DFT results

| compound | symmetry | system | theory | remark | result |
|---|---|---|---|---|---|
| Nb2W2S5Se3 | P1 | Br substituting for Se (site 1 of 3), 1 in 6 | rVV10 | - | density of states within about 0.4 eV of the Fermi energy 0.429 states/eV per atom |
| Bi5SbS4Te5 | #156 | bromine incorporated on the sulfur sublattice (BrS) (site 1 of 4), substituted fraction x = 1/12 | rVV10 | - | energy of substitution -0.21 eV |
| Cs2ThI6 | #164 | (10-10) surface, 14.5-Å-thick slab | r2SCAN meta-GGA | - | computed E_gap 3.50 eV |
| AuAlS2 | #15 | mercury incorporated on the aluminum sublattice (HgAl), dopant: Hg, 25% | HSE06 hybrid DFT | - | computed largest E_g near the Fermi energy 1.157 eV; computed HOMO-LUMO gap 0.000 eV |
| Ba4Mg4Bi2SbAsH4 | #6 | - | DFT-LDA | - | reciprocal of the direction-averaged inverse hole effective mass 0.338 m_0 |
| MgLaNO | #29 | - | GGA-PBEsol | without LO-TO splitting | highest optical phonon frequency at Γ 571 1/cm |
| Y3ScIr4 | #123 | (110) surface, 11.6-Å-thick slab | r2SCAN meta-GGA | - | mean nearest-neighbour (NN) spacing 2.818 Å; film thickness (nucleus to nucleus) 9.823 Å; minimum nearest-neighbour distance 2.656 Å |
| Co2Ni2IrAl5 | #12 | - | HSE06 hybrid DFT | - | ΔH_f -0.67 eV per atom |
| La2Au3ZnGa4 | P-4m2 | neutral Ga vacancy (site 3 of 3), 30-atom cell | GGA-PBEsol | - | density of states within about 0.4 eV of the Fermi energy 0.533 states/eV per atom |
| HfTiGe | #129 | neutral germanium-on-titanium antisite (GeTi), 24 atoms/cell | r2SCAN meta-GGA | - | density of states within about 0.4 eV of the Fermi energy 0.606 states/eV per atom |
| PtNiGa | #12 | (110) surface, 10.2-Å-thick slab | GGA-PBEsol | - | E_surf 2.06 J/m² |
| Cs4ZnAs2 | R-3m | (11-20) surface, 9.2 Å film | optB88-vdW | doubtful: it includes the strain energy of another functional's geometry | E_surf 0.37 J/m² |